## cubic molybdenum (Im-3m, no. 229), interstitial H-H pair, 108-site supercell, 3.14 Å apart, sharing no host neighbours, each H beside 4 Mo
r2SCAN results
remark: not checked against measurements
binding energy (positive for attraction): 0.022 eV

## orthorhombic hafnium oxide (Pca21, no. 29), C_O, on the O site with 4 Hf neighbours at a mean 2.18 Å, net spin 0 μB at charge +6 and 1 μB at charge +5, in a metastable form at charge +5
HSE06 results
remark: it has rearranged away from the named sites; one charge is never the lowest (negative U); an unsure charge correction; a lower structure may be missing; such values missed their lab check
free-to-bound emission linewidth at 0 K (hole capture in charge state +5): 0.54 eV

## Zn substituting for Hf near the a-HfO2/a-In3GaZn2O8 interface, 1.7 Å into the amorphous HfO2 from interface 2, at a site bonded to 6 O
TASK results
remark: one site in one model; a metastable level in HSE06; not converged with the cell's size; the same calculation in HSE06 missed its lab check
thermodynamic transition level ε(-1/-2) relative to the valence band maximum of amorphous In3GaZn2O8: 0.39 eV

## α-cristobalite SiO2(101) slab bearing 4.9 single silanols (≡Si-OH) per square nanometer of surface, band of the umbrella of CH3 bonded to O (2 modes per cell) at the reacting site after the step O-Hf(OMe)3* + H2O → O-Hf(OH)(OMe)2* + MeOH (earlier: Hf(OMe)4 monomer binds at O-H and loses OMe as MeOH), 1.6 nm² cell
r2SCAN+rVV10 results
remark: not checked against measurements; the product may have lower forms
IR band intensity per simulation cell (electric field along the surface normal): 0.9 km/mol

## hydroxylated wurtzite ZnO(0001), with 5.6 bridging OH per nm², C atom (in C3H10NOSn; bonded to 3 H and N; one of 2 alike) of the adsorbed product of the step O-SnMe(NMe2)2* + H2O → O-SnMe(NMe2)(OH)* + HNMe2 (earlier: SnMe(NMe2)3 binds at O-H and loses NMe2 as HNMe2), coverage 0.92 per nm²
r2SCAN on r2SCAN+rVV10 geometries results
remark: the slab has an unscreened polarization field; the product may have lower forms
atoms-in-molecules (AIM) charge on C in the ground state: 0.31 e
Bader charge on core-ionised C, counting the hole's positive charge: -0.79 e
adsorbate's uptake of Bader electrons in response to core ionisation (overstates the charge transfer): 0.18

## ordered Hf0.5Zr0.5O2 (Cmmm, no. 65), Cu_Hf
r2SCAN results
remark: the spin is unsure
Cu local moment for q = -2 (PAW sphere): 0.69 μB

## conversion of adsorbed Rh(CH2CHCH2)(CO)2 and adsorbed oxygen into adsorbed Rh(CH2CHCH2)(CO) and adsorbed CO2 on Rh(100)
optB88-vdW//rev-vdW-DF2 results
remark: the same calculation in rev-vdW-DF2 missed its lab check; the saddle is only one stage's, and another may be higher; DFT didn't follow the whole path
Ea relative to separately adsorbed reactants: 1.07 eV

## alpha-alumina, Ga_Al–C_Al complex, charge +3, C1 symmetry, local vibrational mode: the 3rd highest of 3, mostly of atoms other than the defect's C
RPBE at r2SCAN's lattice results
remark: its lab check passed, but had no case like this
harmonic vibrational wavenumber: 1034 1/cm

## reaction Al(dmap)Cl2* → Al(dmap)Cl* + Cl* on Al/Cu-terminated θ-CuAl2(101), dmap: 1-dimethylamino-2-propoxide
harmonic transition-state theory on r2SCAN+rVV10//rev-vdW-DF2 results
remark: the same calculation in rev-vdW-DF2 missed its lab check on barriers
log₁₀ of the forward rate constant kf (s⁻¹) at 200 °C: 8.4
log₁₀ of the forward rate constant kf (s⁻¹) at 300 °C: 9.1
log₁₀ of the forward rate constant kf (s⁻¹) at 400 °C: 9.7
log10 of the reverse rate constant in s⁻¹ at 300 °C, per site at unit coverages: 7.0
log10 γ at 300 °C, γ = reaction probability per gas-surface collision: 0.0

## zinc-blende Si0.5Ge0.5, v_Si–Sb_Si complex, an ordered alloy, net spin 1 μB at charge 0 and 2 μB at charge -1
r2SCAN results
remark: the same atoms are lower as another defect; the spin is unsure
ΔQ (0/-1): 1.95 amu^½ Å
maximum ionic displacement between the 0 and -1 charge states: 0.12 Å

## SiH3SiH2 on F/Ru(0001) at an F precoverage of 11.8 atoms/nm², 1.02 nm² cell
rev-vdW-DF2 results
remark: an adsorbed state may be short-lived
Bader charge on the adsorbate (net): 0.67 e
change in work function due to adsorption: -1.00 eV
highest harmonic vibrational frequency of the adsorbate: 2216 1/cm

## decomposition of SiH3N(CH3)2* to N(CH3)2* + SiH3* on CH2CHCH2-covered Ni/Si-terminated NiSi(111) at 1.7 CH2CHCH2/nm², 1.16 nm² cell
r2SCAN+rVV10//rev-vdW-DF2 results
remark: the same calculation in rev-vdW-DF2 missed its lab check on clean surfaces' barriers
apparent activation energy relative to the gas-phase reactant: -0.86 eV

## gas-phase dissociative electron attachment e⁻ + BH(tBu)2 → BH(tBu)⁻ + tBu
CCSD(T)//ωB97X-D3(BJ) results
remark: not checked against measurements; a ground state's spin is unsure
thermochemical threshold Eth(0 K): 3.70 eV

## amorphous Ga2O3, 108 O atoms, defect-free, quenched sample 5
r2SCAN results
remark: not checked against measurements; a learned potential made the glass
standard deviation of the initial-state O 1s core-level shift across atoms: 0.41 eV
most negative initial-state O 1s XPS chemical shift from the mean binding energy: -1.09 eV
max. initial-state O 1s BE shift (vs. the mean of these O atoms): 1.30 eV

## F-exchanged β-Si3N4(0001) (6.0 NH2 and 6.0 NH per nm², 4.0 NH2→F exchanges per nm²), one impact of a neutral 50 eV Ar atom, incident along the normal, aimed at a point 0.1 Å from the highest Si atom, on a line that passes 0.54 Å from H 0.8 Å above the top and 0.95 Å from N at the top, slab at 0 K
r2SCAN molecular dynamics results
remark: one trajectory, not a mean
final kinetic energy Ek of the atoms left behind after a 364 fs simulation: 6.95 eV
change in potential energy ΔU at the end of the trajectory, t = 364 fs: 11.88 eV
energy dissipated by the damping representing the surrounding solid by the end of the 364 fs run: 26.18 eV

## gallium nitride, Fe_Ga–B_Ga complex, charge 0, spin 5/2, about C1 symmetry, nucleus: N with 3 Ga at 1.95 Å and 1 Fe at 1.96 Å, 1.96 Å from the atom with the most spin
HSE06 results
nitrogen-14 hyperfine interaction tensor eigenvalue closest to zero: 4.20 MHz
¹⁴N principal hyperfine coupling constant (middle by magnitude): 4.30 MHz
largest-magnitude principal value of the ¹⁴N hyperfine tensor: 7.32 MHz
part of the ¹⁴N hyperfine constant a_iso due to core-electron spin polarization: -1.60 MHz

## bare Ni(111), ordered monolayer of the carboxylic acid C7H5F9O2 (R-COOH → RCOO* + ½ H2, R = 1H,1H,2H,2H-perfluorohexyl), 2.4 molecules per nm², 1 per cell
rev-vdW-DF2 results
remark: this kind of calculation missed its lab check; such changes were mostly too negative
Φ_coated − Φ_uncoated: 0.30 eV

## missing As atom with added F near the Al2O3-on-In-terminated-InAs(001) interface, 2.0 Å into the InAs from interface 1, the upper cation-terminated (001) face of InAs against Al2O3
HSE06 results
remark: one site in one model; one charge is only metastable; includes a wider rearrangement of the stack; its depth differs with its charge; this method missed its lab check
(+2/+1) charge transition level above the VBM of InAs: 0.75 eV
(+2/0) charge transition level above the VBM of InAs: 0.61 eV
(+1/0) charge transition level above the VBM of InAs: 0.47 eV

## Zn→Al substitution (Zn in place of Al) at the Σ3 (111)[1-10] symmetric tilt GB in CsCl-structure RuAl, one solute atom per 0.62 nm²
RPBE results
remark: not checked against measurements; the fracture surfaces are metastable
Rice-Wang change in cleavage work per impurity atom (negative when embrittling), impurity at its minimum-energy site on either cleaved surface: -0.38 eV

## bare Si(001)-2×1, band of the antisymmetric Si-C stretch of C bonded to four Si (mixed with the rock of SiH3 bonded to Si; rock of SiH2 bonded to C and Si; the lower in wavenumber of 2 such; one mode per cell) at the reacting site after the step Si2H6(g) → Si2H5* + H* (at the two atoms of one dimer (bare Si and bare C)), 2.4 nm² cell
PBEsol results
remark: not checked against measurements; the product may have lower forms; less sure, as it couples to atoms that were held; rough, from few k-points
integrated IR absorption intensity per cell, summed over both in-plane polarisations: 230 km/mol

## amorphous In-Ga-Zn oxide (In:Ga:Zn = 3:1:2), O atom (bonded to 2 In and 2 Zn; 3.49 Å from the defect) at an O vacancy (charge +2; the missing O was bonded to 3 In; nearest metals In at 2.5 Å, In at 2.6 Å, In at 3.0 Å, Zn at 3.2 Å and Zn at 3.4 Å)
r2SCAN results
remark: not checked against measurements; a learned potential made the glass; without the cell's charged background, about 0.2 eV higher per unit of positive charge; with the core hole its sign may differ
initial-state O 1s core-level binding energy shift relative to the O average in the defect-free film: 0.48 eV
O 1s binding energy shift in the initial-state approximation, relative to the same atom without the defect: 0.13 eV

## pristine (101) facet of anatase TiO2, reaction Ti(tfac)* + Htfac(g) → Ti(tfac)2* + H* (on O) (tfac = trifluoroacetylacetonate) at a top Ti atom (originally bonded to 5 O), 1.55 nm² cell
HSE06-D3(BJ)//r2SCAN+rVV10 results
remark: not checked against measurements; a state may be metastable; the last uptake includes an O atom's return to its site
ΔE of ligand uptake: -1.01 eV

## oxygen loss from adsorbed HCHO (HCHO* → CH2* + O*) on the Ir(111) slab carrying 1.9 preadsorbed C5H4Me groups per nm², 1.61 nm² cell
optB88-vdW//rev-vdW-DF2 results
remark: the same calculation in rev-vdW-DF2 missed its lab check on clean surfaces' barriers; the clean surface's cell may differ in width
ΔΔE_TS (covered − clean, each vs. gas phase): 0.07 eV